Calculated properties

At the r2SCAN level, RhInBi (space group Fmmm) shows a net magnetization of 0.00 μB/atom.

According to r2SCAN, LiGdZn$_{14}$Ge$_{16}$As$_{24}$P$_{8}$ (space group P1) (remark: the magnetic order is undecided) has a net magnetization of 0.11 μB/atom.

According to r2SCAN, Si7O4N6 (space group Cmc21) has a net magnetization of 0.00 μB/atom.

According to r²SCAN+U+rVV10, triclinic CuWO4 (space group P-1) has a net magnetization of 0.00 μB/atom.

At the HSEsol level, In2TeS2 (space group I41md) shows a net magnetization of 0.00 μB/atom.

At the r2SCAN level, Ti$_{16}$Cu$_{11}$P$_{16}$S$_{8}$ (space group P$\bar{3}$m1) shows a net magnetization of 0.00 μB/atom.

At the r²SCAN+rVV10 level, WTeSe (space group Pnma) shows a net magnetization of 0.00 μB/atom.

According to r2SCAN, IrSiP (space group Pmn2$_{1}$) has a net magnetization of 0.00 μB/atom.